Computed values

## Ba2Y2Te3SeH2 [Fmmm]
DFT-r2SCAN results
directional harmonic mean hole mass ⟨1/m_h*⟩⁻¹: 0.330 m0
energy relative to the composition-weighted average of BaYSe2H and BaYTe2H in their P4/mmm forms: 11.44 meV atom⁻¹

## triclinic AlGaMgSe3Te [P1]
DFT-PBEsol results
remark: doubtful
directional harmonic mean hole mass ⟨1/m_h*⟩⁻¹: 0.415 m0